{"formula": "bare alpha-Al2O3 (0001)", "case": "surface Al atom (bonded to 3 O, and to F of the adsorbate; 0.2 Å above the adsorbate-free surface's top heavy atom) beside reacted SiMe3F (split into C2H6FSi (on Al and O) and CH3 (on Al)), θ = 0.73 nm⁻²", "xc": "r2SCAN+rVV10", "remark": "other products may be lower", "shortest bond length Al-O [Å]": 1.70, "longest bond length Al-O [Å]": 1.72, "bond length Al-F (to the adsorbate) [Å]": 1.84}